| formula | space group | functional | formation energy [eV per atom] |
|---|---|---|---|
| Ba2BiSbF2 | P-4m2 | r²SCAN+rVV10 | -2.46 |
| ScPbAgS$_3$ | Imm2 | r2SCAN | -1.10 |
| VAlO$_4$ | Cmcm | r²SCAN+rVV10 | -2.88 |
| Sn$_2$SiS$_4$ | P2$_1$ | r²SCAN+rVV10 | -0.61 |